Calculated properties

rev-vdW-DF2//r2SCAN+rVV10 predicts that the reaction Zr(HCOO)4* → Zr vacancy + Zr(HCOO)4(g) at a top Zr atom (originally bonded to 6 F; already out on the surface, 6.4 Å from its lattice site) on fluorinated monoclinic ZrO2(-111), with 18.0 F per nm² (in a rebuilt form of the surface, 1.33 nm² cell) (remark: not checked against measurements; the last uptake includes an O atom's return to its site; the surface has many rebuilt forms, and lower ones may exist; the surface is metastable, as it has a lower form) has a desorption energy of the etching product of 3.47 eV.
harmonic transition-state theory on rev-vdW-DF2 predicts that the reaction CH3OH* → CH3O* + H* on Rh(211) precovered with 9.4 CO per nm² (1.07 nm² cell) (remark: this method missed its lab check on clean surfaces' barriers; the layer rearranges into a higher form than its reference, and a lower one may exist) has a log10 of the forward rate constant in s⁻¹ at 200 °C of 4.8, a log10 of the forward rate constant in s⁻¹ at 300 °C of 6.1, a log10 of the forward rate constant in s⁻¹ at 400 °C of 7.1 and a common logarithm of the rate constant of the back reaction in s⁻¹ per site, at 300 °C and unit coverages of 7.7.
harmonic transition-state theory on rev-vdW-DF2 predicts that the reaction MoH2Cp2* → MoHCp2* + H* on Mo(321) (remark: this method missed its lab check on barriers; an adsorbate's ring lies on the surface, and has nearly left its metal; the barrier may be too low, as DFT didn't follow the whole path; it probably has a faster way to split) has a log10 of the forward rate constant in s⁻¹ at 200 °C of 12.9, a log10 of the forward rate constant in s⁻¹ at 300 °C of 12.9, a log10 of the forward rate constant in s⁻¹ at 400 °C of 12.9 and a common logarithm of the rate constant of the back reaction in s⁻¹ per site, at 300 °C and unit coverages of 2.7.
r2SCAN+rVV10 predicts that the band of the O-H stretch of hydrogen-bonded OH bonded to Ge (the lower in wavenumber of 2 such; one mode per cell) at the reacting site after the step Ge-O-H* + Hf(NMe2)4 → Ge-O-Hf(NMe2)3* + HNMe2 (earlier: GeCl4 binds at O-H and loses Cl as HCl, then H2O replaces the grafted group's Cl with OH, releasing HCl (three times)) on α-cristobalite SiO2(101) with 4.9 single silanols per nm² (1.6 nm² cell) (remark: not checked against measurements; the product may have lower forms) has an IR intensity per cell with the field normal to the surface of 160 km/mol.